Computed values

We ran Boltzmann transport with scattering in proportion to the density of states (r2SCAN's bands fitted to HSE06's, with spin-orbit coupling) on rock salt cadmium sulfide (Fm-3m, no. 225) and found that its Seebeck coefficient with 10²¹ holes per cm³ at 600 K, with scattering in proportion to the density of states is 201 μV/K.